First-principles data

[DFT (PBE)] IrCoAl₂ (P2₁, no. 4): volume = 13 Å³ per atom
[SevenNet-l3i5 (machine-learned potential)] HfTa₂W₂C₅ (Imm2, no. 44): volume = 11 Å³ per atom
[DFT (LDA)] ordered ScIn₀.₅Ga₀.₅O₃ (P3̄m1, no. 164): volume = 12 Å³ per atom
[GFN1-xTB (tight binding)] NiCu₇ (Cmmm, no. 65), at 8 GPa: volume = 12 Å³ per atom
[revPBE] ScCu₂InO₄ (P2/m, no. 10), +0.5% biaxial strain in the (001) plane: volume = 14 Å³ per atom
[DFT (r2SCAN)] CsCl-type ruthenium monosilicide, at 12 GPa: volume = 12 Å³ per atom
[PET-OMat-S (machine-learned potential)] ordered Pb₃WO₅Br₁.₅Cl₀.₅ (Amm2, no. 38), +1% uniaxial strain along [001]: volume = 20 Å³ per atom
[MACE-MPA-0 (machine-learned potential)] Ag₃Cu₃Sn₂ (Pmm2, no. 25), at 5 GPa: volume = 16 Å³ per atom